Calculated properties

* ordered Rb0.5K0.5NaS (No. 99): r2SCAN+rVV10 rms displacement along one axis at 298 K (Rb) 0.142 Å, rms displacement along one axis at 298 K (K) 0.164 Å, rms displacement along one axis at 298 K (Na) 0.131 Å, rms displacement along one axis at 298 K (S) 0.121 Å
* Mg2Al2Se4S (No. 164): r2SCAN+rVV10 rms displacement along one axis at 298 K (Mg) 0.116 Å, rms displacement along one axis at 298 K (Al) 0.103 Å, rms displacement along one axis at 298 K (Se) 0.104 Å, rms displacement along one axis at 298 K (S) 0.098 Å